First-principles data

Si2N2O glass, reaction Si-O + CH3OH → Si-OCH3 + H-O of one molecule with one Si-O bond, at one 1.64 Å bond picked as typical, with the attacked Si bonded to 1 O and 3 N, and the leaving O to 2 Si at an angle of 114° to the bond; PBE0-D3(BJ) on r2SCAN+rVV10 geometries (remark: a learned potential made the glass); calculated band gap Eg at Γ of the pristine host (no molecule present): 4.96 eV; calculated Γ-point electronic gap of the cell in the initial state (molecule in place, not yet reacted): 5.05 eV
bare CoSi2(111), ending in a Si-Co-Si trilayer, ordered monolayer of the thiol C4H10S (R-SH → RS* + ½ H2, R = butyl), 5.47 molecules per nm², 2 per cell; rev-vdW-DF2 (remark: this kind of calculation missed its lab check; such tilts were far too large); average cant angle of the tails, measured from the surface normal: 2.5 degrees
alpha-BeO, diffusion of interstitial Cr, path: the lowest for long-range travel within one plane, charge +3; PBEsol (remark: a rival form or path lies close; the supercell may bias an open shell's anisotropy; not checked against measurements); biaxial strain sensitivity of the activation energy for migration, (001) plane, tension positive: 33 meV/%; minimum strain derivative of the migration barrier over orientations, uniaxial stress along [100] (tensile strain positive): -17 meV/%; maximum strain derivative of the migration barrier over orientations, uniaxial stress along [100] (tensile strain positive): 32 meV/%
baddeleyite (ZrO2), F–Hf complex (F_O–Hf_Zr), charge 0, spin 1/2, on the O site with 3 Zr at a mean 2.09 Å, about C1 symmetry, nucleus: Hf with 6 O at 2.04 to 2.24 Å and 1 F at 2.12 Å, part of the defect, 4.18 Å from the atom with the most spin; HSE06 (remark: hardly checked against measurements for such a metal; the isotropic part lacks core polarization); Hf-177 isotropic HFCC: -0.60 MHz; ¹⁷⁷Hf anisotropic hyperfine parameter b (A∥ = a + 2b): -0.06 MHz
Al3Ru2 (I4/mmm, #139), Mg diffusing by the vacancy mechanism, on Al's site, paired with a vacancy of Al, rich limits set by the pure elements or spontaneous vacancies, ignoring other compounds; PBEsol on r2SCAN geometries (remark: the same calculation in r2SCAN missed its lab check; an upper bound; diffusion in real samples may be far faster); Q with thermal equilibrium vacancies (Ru-rich limit): 2.93 eV; Q with thermal equilibrium vacancies (Al-rich limit): 4.05 eV
the gas-phase protolysis TaH3Cp2 + HBr → TaH3CpBr + CpH; ωB97X-D3(BJ); reaction entropy ΔSr (298 K, 1 bar): 55.1 J/(mol K); ZPE correction to ΔH_rxn: 4.0 kJ/mol
Nb4N3 (I4/mmm), Ca migration by the vacancy mechanism, on Nb's site, paired with a vacancy of Nb; PBEsol on r2SCAN geometries (remark: the same calculation in r2SCAN missed its lab check); diffusion activation energy at constant vacancy concentration: 3.42 eV
Ge(100)-(2×1), with one H on each dimer atom, reaction Ge-H* + BCl3 → Ge-Cl* + BHCl2 (ligand's swap with surface hydrogen), 1.28 nm² cell; transition-state theory on HSE06-D3(BJ)//r2SCAN+rVV10 (remark: not checked against measurements); log10 r (r in s⁻¹ per free site), from the gas phase at 1 Torr and 100 °C: 0.0; log10 r (r in s⁻¹ per free site), from the gas phase at 1 Torr and 200 °C: 0.4; log10 r (r in s⁻¹ per free site), from the gas phase at 1 Torr and 300 °C: 0.6; log10 r (r in s⁻¹ per free site), from the gas phase at 1 Torr and 400 °C: 0.8; log₁₀ of the first-order rate constant for reaction from the adsorbed state, in s⁻¹, at 100 °C: 6.3; log₁₀ of the first-order rate constant for reaction from the adsorbed state, in s⁻¹, at 200 °C: 7.7
sulfur at the coincidence-lattice interface between the (001) faces of W and TiN, substituting on the most compressed W site, one solute atom per 0.80 nm², matched at 8:9 surface cells, rotated by 45°, TiN strained by -0.2% and -0.2%; r²SCAN (remark: not checked against measurements; an idealized interface, with no sites tried inside the TiN); segregation energy ΔE_seg from a bulk W substitutional site (negative if bound): -3.45 eV
GaAs, B–O complex (B_Ga–O_As), charge +1, Cs symmetry, local vibrational mode: the 3rd highest of 4; r²SCAN (remark: the structure may be metastable in r2SCAN); harmonic wavenumber: 453 1/cm; harmonic frequency calculated in the 64-atom host supercell with one k-point: 457 1/cm; ¹⁸O-labelled mode wavenumber in the harmonic approximation (label replacing the ¹⁶O of the defect): 440 1/cm; harmonic LVM frequency for ¹⁰B instead of ¹¹B at the defect B site: 463 1/cm
the gas-phase ion-pair formation e⁻ + Y(NH2)(NMe2)2 → Y(NMe2)2⁺ + NH2⁻ + e⁻; ωB97M-V//ωB97X-D3(BJ) (remark: not checked against measurements); thermochemical threshold at 0 K: 8.67 eV
Mg+Si co-substituted Al0.75Sc0.25N in the zinc blende structure (cation site fractions: Mg 2.08%, Si 2.08%), stress-free, one quasi-random Al34Sc12SiMgN48 cell; PBEsol (remark: not checked against measurements); a-axis lattice parameter: 4.496 angstrom
clean AlN(10-10), surface Al atom (bonded to H and 3 N; 0.1 Å above the adsorbate-free surface's top heavy atom) beside reacted GeH4 (split into GeH3 (on N) and H (on Al)), coverage 1.08 per nm²; PBEsol ΔSCF on r2SCAN+rVV10 geometries (remark: its lab check passed, but had no case like this; other products may be lower); Al 2p3/2 binding energy shift relative to the substrate peak: 0.39 eV
Zr at the Mo(110)/TiN(001) coincidence interface, substituting on the most compressed Mo site, one solute atom per 0.84 nm², matched at 12:10 surface cells, rotated by 26.2°, TiN strained by -1.9% and -4.1%; r²SCAN (remark: not checked against measurements; an idealized interface, with no sites tried inside the TiN); segregation energy ΔE_seg from a bulk Mo substitutional site (negative if bound): 0.29 eV
amorphous oxide of In and Ga in the atomic ratio 3:1, In atom (bonded to 7 O at 2.14 to 2.40 Å), defect-free, quenched sample 5; r²SCAN (remark: such values missed their lab check, which had only other elements; a learned potential made the glass); quadrupole coupling constant C_Q of ¹¹⁵In: -191 MHz; EFG asymmetry parameter η: 0.49
dissociation of adsorbed H2O2 into 2 adsorbed OH on Ir(111) at a Cl precoverage of 7.8 nm⁻², 1.03 nm² cell; optB88-vdW//rev-vdW-DF2 (remark: the same calculation in rev-vdW-DF2 missed its lab check on clean surfaces' barriers; the layer rearranges into a higher form than its reference, and a lower one may exist; the saddle has no imaginary mode on a rigid slab; the search may have missed a lower arrangement of the layer; the saddle is mainly another motion than the bond's breaking); activation energy from the adsorbed reactant: 0.16 eV; reverse Ea relative to isolated adsorbed products: 2.05 eV
fluorinated ZnO(10-10) in the wurtzite structure, 11.9×10¹⁴ F/cm², ligand transfer F* + SiCl2(CH3)2 → Cl* + SiFCl(CH3)2, which hands Cl to a top Zn atom (originally bonded to 4 F and 1 O), 1.34 nm² cell; r2SCAN+rVV10 (remark: this method missed its lab check on barriers; a higher saddle may lie on the way; a more strongly bound state lies off this path; the surface is metastable, as it has a lower form); max_(i<j) (Ej − Ei) along the reaction path, including desorption: 0.60 eV
amorphous oxide of In and Zn in the atomic ratio 1:2, O atom (bonded to 2 In and 2 Zn; 2.72 Å from the defect) at an O vacancy holding one H (charge +1; as H on metal; the missing O was bonded to 1 In and 3 Zn; nearest metals Zn at 1.7 Å, Zn at 2.0 Å, Zn at 2.3 Å, In at 2.8 Å and In at 3.1 Å); HSE06 on r2SCAN geometries (remark: such values missed their lab check; a learned potential made the glass; includes a lasting rearrangement of the glass); ¹⁷O QCC (C_Q): 2.77 MHz
AlTiN2 (I4_1/amd, #141), diffusion of interstitial Cr, an ordered alloy; RPBE on r2SCAN geometries (remark: not checked against measurements); Em along [001]: 0.52 eV; migration barrier in all three dimensions: 0.66 eV; transition-state solution energy of Cr, highest saddle, vs. elemental bulk Cr: 8.33 eV
amorphous In-Ga oxide (In:Ga = 2:1), In atom (bonded to 6 O; 2.91 Å from the defect) at interstitial H (charge +1; as a hydroxyl; nearest metals Ga at 2.4 Å, In at 2.6 Å, Ga at 2.9 Å, In at 2.9 Å and In at 3.1 Å); r²SCAN (remark: such values missed their lab check, which had only other elements; a learned potential made the glass); quadrupole coupling constant C_Q of ¹¹⁵In: 245 MHz; EFG asymmetry parameter η: 0.42
amorphous oxide of In and Zn in the atomic ratio 1:3, O atom (bonded to 1 In and 3 Zn; 3.69 Å from the defect) at an O vacancy (charge 0; the missing O was bonded to 2 In and 2 Zn; nearest metals Zn at 1.8 Å, In at 2.2 Å, In at 2.2 Å, Zn at 2.4 Å and Zn at 3.1 Å); r²SCAN (remark: not checked against measurements; a learned potential made the glass; it may ionize in a larger cell; with the core hole its sign may differ); initial-state oxygen 1s core-electron binding energy minus its mean value in the film without defects: 0.07 eV; O 1s binding energy shift without final-state effects, relative to the same atom in the absence of the defect: 0.06 eV
the reaction SiHCl3* → SiHCl2* + Cl* on Si-terminated NbSi2(10-12) precovered with 9.1 Cl per nm², 1.53 nm² cell; harmonic transition-state theory on rev-vdW-DF2 (remark: this method missed its lab check on clean surfaces' barriers; the surface itself rearranges; the layer rearranges into a lower form than its reference; an adsorbed state may be short-lived; the layer has a lower arrangement that the search missed; counts from the reactant's rearranged layer; the top may be too high, as its layer is in a higher form than the reactant's; the search may have missed a lower arrangement of the layer; may include a further rebuilding of the surface); lg(k_fwd/s⁻¹) at 200 °C: -11.6; lg(k_fwd/s⁻¹) at 300 °C: -7.6; lg(k_fwd/s⁻¹) at 400 °C: -4.8
amorphous Si3N4 with 4.3 NH2 and 4.3 NH per nm², C atom (in a molecule with no bond to the surface; bonded to 3 H and Si; one of 6 alike) of intact adsorbed SiMe3(NHSiMe3), coverage 0.86 per nm²; r2SCAN+rVV10 (remark: one small patch, and a learned potential made the glass; the surface is metastable, as it has a lower form); C-H bond distance: 1.09 angstrom; C-Si bond distance: 1.88 angstrom; height above the topmost non-hydrogen atom of the adsorbate-free surface: 2.7 angstrom
amorphous In-Ga-Zn-O (In:Ga:Zn = 2:3:1), O atom (bonded to 2 Ga and 1 Zn; 2.74 Å from the defect) at interstitial H (charge -1; as H on metal; nearest metals Ga at 1.6 Å, Ga at 2.3 Å, Ga at 2.5 Å, Ga at 2.7 Å and Ga at 3.0 Å); LAK on r2SCAN geometries (remark: such values missed their lab check; a learned potential made the glass; usually not the lowest form at this charge); ¹⁷O QCC (C_Q): 4.76 MHz